According to transition-state theory on HSE06-D3(BJ)//r2SCAN+rVV10, the reaction O-H* + Ru(EtCp)2 → O-Ru(EtCp)* + EtCpH (Ru(EtCp)2 = bis(ethylcyclopentadienyl)ruthenium) on monoclinic HfO2(-111) hydroxylated to 2.3 OH/nm² at terminal sites and 2.3 OH/nm² at bridging sites (lateral cell area 1.31 nm², under 10 Pa of gas) (remark: r2SCAN+rVV10 missed its lab check on sticking probabilities) has a Arrhenius activation energy of the reaction from the adsorbed state (250 °C) of 2.12 eV, a log10 of the rate constant of the reaction from the adsorbed state in s⁻¹ (250 °C) of -7.7, a log10 of the reverse rate constant in s⁻¹ (250 °C) of 9.3 and a log10 of the reaction probability per collision (250 °C) of -14.9.
According to transition-state theory on optB88-vdW//r2SCAN+rVV10, the reaction [C8H17S]* + Mo(CO)6 → [C8H17S]Mo(CO)5* + CO at a full inhibitor layer of 1-octanethiol (bound by OctSH → C8H17S* + ½ H2; 5.6 per nm²), less one molecule per cell, on clean TiN(100) surface (lateral cell area 1.78 nm², under 10 Pa of gas) (remark: not checked against measurements; from a constrained structure, not a true saddle; its electronic state is in doubt; the reference layer relaxed to a lower form; with estimated vibrations) has a Arrhenius activation energy of the reaction from the adsorbed state (250 °C) of 3.29 eV and a log10 of the rate constant of the reaction from the adsorbed state in s⁻¹ (250 °C) of -21.1.
According to transition-state theory on optB88-vdW//r2SCAN+rVV10, the reaction Ru(EtCp)2 → C14H17Ru* + H* (by C-H scission; Ru(EtCp)2 = bis(ethylcyclopentadienyl)ruthenium) at a full inhibitor layer of aniline (bound by aniline → C6H6N* + ½ H2; 2.7 per nm²), less one molecule per cell, on bare W(110) surface (lateral cell area 1.48 nm², under 10 Pa of gas) (remark: not checked against measurements; a higher saddle may lie on the way; a spectator ligand has slipped on or left its metal; an unconfirmed saddle; with estimated vibrations) has a Arrhenius activation energy of the reaction from the adsorbed state (250 °C) of 0.58 eV, a log10 of the rate constant of the reaction from the adsorbed state in s⁻¹ (250 °C) of 7.0, a log10 of the reverse rate constant in s⁻¹ (250 °C) of 5.3 and a log10 of the reaction probability per collision (250 °C) of -1.0.
At the transition-state theory on rev-vdW-DF2//r2SCAN+rVV10 level, the reaction Hf(OiPr)4 → C12H27HfO4* + H* (by C-H scission; Hf(OiPr)4 = tetraisopropoxohafnium) at a full inhibitor layer of acetic acid (bound by AcOH → C2H3O2* + ½ H2; 6.7 per nm²) on bare Cu(111) surface (lateral cell area 1.48 nm², under 10 Pa of gas) (remark: not checked against measurements; the inhibitors move aside, over an unknown barrier; with estimated vibrations) shows a Arrhenius activation energy of the reaction from the adsorbed state (250 °C) of 2.76 eV, a log10 of the rate constant of the reaction from the adsorbed state in s⁻¹ (250 °C) of -14.1 and a log10 of the reaction probability per collision (250 °C) of -28.6.
According to transition-state theory on HSE06-D3(BJ)//r2SCAN+rVV10, the reaction Co(CO)3(NO) → Co(CO)2(NO)* + CO at a full inhibitor layer of (dimethylamino)trimethylsilane (bound by SiMe3(NMe2) + H* → SiC3H9* + C2H7N; 2.8 per nm²), less one molecule per cell, on a-SiO2 with an OH site density of 4.1 sites/nm² (lateral cell area 1.45 nm², under 10 Pa of gas) (remark: not checked against measurements; from a constrained structure, not a true saddle; its electronic state is in doubt; one patch of a glass that a learned potential made; the slab has a lower form; with estimated vibrations) has a Arrhenius activation energy of the reaction from the adsorbed state (250 °C) of 1.31 eV, a log10 of the rate constant of the reaction from the adsorbed state in s⁻¹ (250 °C) of 0.9, a log10 of the reverse rate constant in s⁻¹ (250 °C) of 10.5 and a log10 of the reaction probability per collision (250 °C) of -11.6.
According to transition-state theory on optB88-vdW//r2SCAN+rVV10, the reaction Ru(EtCp)2 → C14H17Ru* + H* (by C-H scission; Ru(EtCp)2 = bis(ethylcyclopentadienyl)ruthenium) at a full inhibitor layer of (dimethylamino)trimethylsilane (bound by SiMe3(NMe2) → SiC5H14N* + ½ H2; 2.2 per nm²), less one molecule per cell, on bare Ru(10-10) surface (lateral cell area 0.92 nm², under 10 Pa of gas) (remark: not checked against measurements; crowded by its periodic images; its electronic state is in doubt; r2SCAN+rVV10's magnetism here may be an artefact; with estimated vibrations) has a Arrhenius activation energy of the reaction from the adsorbed state (250 °C) of 0.55 eV and a log10 of the rate constant of the reaction from the adsorbed state in s⁻¹ (250 °C) of 8.3.
At the transition-state theory on rev-vdW-DF2//r2SCAN+rVV10 level, the reaction Ru(tmm)(CO)3 → Ru(tmm)(CO)2* + CO* (Ru(tmm)(CO)3 = tricarbonyl(trimethylenemethane)ruthenium) at a full inhibitor layer of (dimethylamino)trimethylsilane (bound by SiMe3(NMe2) → SiC3H9* + C2H6N*; 1.1 per nm²), less one molecule per cell, on O-precovered Mo(110) (θ = 0.5 ML, threefold hollows, 2×1 structure) (lateral cell area 1.82 nm², under 10 Pa of gas) (remark: not checked against measurements; with estimated vibrations) shows a Arrhenius activation energy of the reaction from the adsorbed state (250 °C) of 0.05 eV, a log10 of the rate constant of the reaction from the adsorbed state in s⁻¹ (250 °C) of 11.9, a log10 of the reverse rate constant in s⁻¹ (250 °C) of 10.5 and a log10 of the forward rate per site in s⁻¹, ignoring the reverse reaction (250 °C) of 3.6.